TS geometry for migration of atomic fluorine into the Al3Sc(111) surface terminated by both Al and Sc, 1.1 F atoms/nm², between its most stable site up to 2.15 Å deep and that 2.15 to 4.3 Å deep
functional: rev-vdW-DF2
max. host atom displacement: 0.42 Å
deformation energy E_def of the host lattice: 0.79 eV

subsurface H_i in Rh(100), 1.7 H atoms/nm², most stable site 2.15 to 4.3 Å deep
functional: rev-vdW-DF2
max. host atom displacement: 0.06 Å
deformation energy E_def of the host lattice: 0.09 eV

subsurface H_i in Nb(110), 1.6 H atoms/nm², most stable site up to 2.15 Å deep
functional: rev-vdW-DF2
max. host atom displacement: 0.13 Å
deformation energy E_def of the host lattice: 0.14 eV

adatom of silicon on the IrAl(110) surface terminated by a mixed aluminum–iridium layer, 2.0 Si atoms/nm², most stable site
functional: rev-vdW-DF2
max. host atom displacement: 0.13 Å
deformation energy E_def of the host lattice: 0.28 eV

the transition state for diffusion of H into the Cu(100) surface, 1.7 H atoms/nm², between its most stable site up to 2.15 Å deep and that 2.15 to 4.3 Å deep
functional: rev-vdW-DF2
max. host atom displacement: 0.17 Å
deformation energy E_def of the host lattice: 0.22 eV

saddle point for C migration into the Ir(100) surface, 1.7 C atoms/nm², between its most stable site up to 2.15 Å deep and that 2.15 to 4.3 Å deep
functional: rev-vdW-DF2
remark: the real surface reconstructs, unlike this one
max. host atom displacement: 0.33 Å
deformation energy E_def of the host lattice: 1.73 eV

subsurface H_i in Ru(0001), 1.7 H atoms/nm², most stable site up to 2.15 Å deep
functional: rev-vdW-DF2
max. host atom displacement: 0.09 Å
deformation energy E_def of the host lattice: 0.17 eV

transition state for diffusion of N into the stepped Mo(321) surface, 1.8 N atoms/nm², between its most stable site up to 2.15 Å deep and that 2.15 to 4.3 Å deep
functional: rev-vdW-DF2
max. host atom displacement: 0.28 Å
deformation energy E_def of the host lattice: 1.29 eV